Simulation summary

HSE06-D3//r²SCAN+rVV10 run on adsorbed SOCl2 on amorphous SiO2 at an OH coverage of 4.1 groups per nm², adsorbed without dissociation, 0.69/nm² (remark: the same calculation in r2SCAN+rVV10 missed its lab check; one small patch, and a learned potential made the glass; the surface is metastable, as it has a lower form) finished: electronic adsorption energy ΔE_ads, exothermic negative = -0.82 eV
r²SCAN ΔSCF on r²SCAN+rVV10 geometries run on bare Ir(111), C atom (bonded to 3 F and C; C-F 1.34 to 1.35 Å, C-C 1.53 Å) of intact adsorbed hexafluoroacetylacetone (enol), coverage 0.98 per nm² (remark: not checked against measurements) finished: core-level C 1s binding-energy shift (relative to C bonded to 3 F and C in gaseous Hhfac, 1.32, 1.34, 1.35 and 1.54 Å from its heavy neighbours, after adding the adsorbate-free surface's work function) = -2.27 eV, initial-state part of the C 1s shift (relative to C bonded to 3 F and C in gaseous Hhfac, 1.32, 1.34, 1.35 and 1.54 Å from its heavy neighbours, after adding the adsorbate-free surface's work function) = -0.12 eV, final-state (screening) part of the C 1s shift (relative to C bonded to 3 F and C in gaseous Hhfac, 1.32, 1.34, 1.35 and 1.54 Å from its heavy neighbours, after adding the adsorbate-free surface's work function) = -2.15 eV
ωB97M-V//ωB97X-D3(BJ) run on gas-phase dissociation TiF2(NMe2)2⁻ → TiF(NMe2)2 + F⁻ (remark: not checked against measurements) finished: dissociation energy (T = 0 K) = 3.57 eV
r²SCAN-D4//PBE0-D3(BJ) run on gas-phase reaction Ni(tmeda)Cl2 → Ni(CH3N(CH2)CH2CH2N(CH3)CH3)Cl + HCl, tmeda: tetramethylethylenediamine (remark: not checked against measurements; a ground state's spin is unsure) finished: ΔHr(T = 298 K) = 230.5 kJ/mol